Computed values

Task: estimate the PET-OMAD-S (machine-learned potential) result for BaIr2Sn2 (space group Fddd) (remark: without LO-TO splitting).
Answer: highest phonon wavenumber at q = 0 (without LO–TO splitting) 230 cm-1

Task: estimate the PET-OMat-S (machine-learned potential) result for MgHfPt2Bi2 (space group I-42d) (remark: without LO-TO splitting).
Answer: highest phonon wavenumber at q = 0 (without LO–TO splitting) 213 cm-1

Task: estimate the DFT-PBEsol result for NiAu2In (space group I4/mmm) (remark: without LO-TO splitting).
Answer: highest phonon wavenumber at q = 0 (without LO–TO splitting) 175 cm-1

Task: estimate the SevenNet-l3i5 (machine-learned potential) result for SrLa2S2F4 (space group I4/mmm) (remark: without LO-TO splitting).
Answer: highest phonon wavenumber at q = 0 (without LO–TO splitting) 355 cm-1